Calculated properties

[SevenNet-l3i5 (machine-learned potential)] In2Si (I4/mcm, #140) (remark: doubtful: it relaxed to a cell whose proportions differ from the given one's by over 8%): energy of formation = 0.23 eV per atom
[DFT-LDA] W2N (ditungsten nitride) (P63/mmc, #194): volume = 11.8 Å³ per atom
[CAM-B3LYP] B7N5P2 (I-4m2, #119), at 5 GPa (remark: doubtful: the k-mesh, or the interpolation on it, may be too coarse): calculated band gap = 6.92 eV
[MACE-MPA-0 (machine-learned potential)] Ge3Si (R3m, #160), (0001)-plane biaxial strain: -1%: volume = 22.2 Å³ per atom
[HSE12s] TiAs (titanium arsenide) (P-6m2, #187): lowest optical phonon at the zone centre (negative if imaginary) = 243.6 cm⁻¹
[hybrid DFT (HSE06)] HgZnS2 (I-42d, #122), at 4.5 GPa: calculated band gap = 1.76 eV
[DFT (r2SCAN)] zinc-blende ZnS (F-43m), +3% uniaxial strain along [110] (remark: doubtful: two programs disagree under PBEsol): mean lattice thermal conductivity at 300 K with a single isotope of each element = 33.84 W/(m K)
[WC] BaNiF6 (barium hexafluoronickelate(IV)) (R-3m, #166), -1% axial strain in the [1-100] direction: volume = 13.4 Å³ per atom
[PBE0] CdTlAsSe (R3m, #160): calculated band gap = 0.36 eV
[SevenNet-0 (machine-learned potential)] Zr4CuGaC2 (P-6m2, #187): elastic constant C44 = 45.58 GPa, Poisson's ratio (Hill average) = 0.342, longitudinal speed of sound in a polycrystal = 5.354 km/s, transverse speed of sound in a polycrystal = 2.622 km/s, elastic Debye temperature = 341.9 K
[DFT (r2SCAN)] BaAl2Te2Se2 (Pnc2, #30): volume = 32.7 Å³ per atom
[DFT (PBEsol)] Cs2MgI4 (I4/mmm, #139): static permittivity = 8.9
[rev-vdW-DF2] SrPt2ZnAl (I-4m2, #119): density of states within about 0.2 eV of the Fermi level = 0.412 states/eV per atom
[evGW0@r²SCAN] Sr2CaTe3 (P-3m1, #164): calculated smallest direct gap = 4.239 eV
[DFT (PBEsol)] Na3TeF (Pm-3m, #221), at 6 GPa (remark: without LO-TO splitting): top optical phonon = 338 cm⁻¹
[DFT (r2SCAN)] Al3GaN4 (Pm-3m, #221): volume = 8.5 Å³ per atom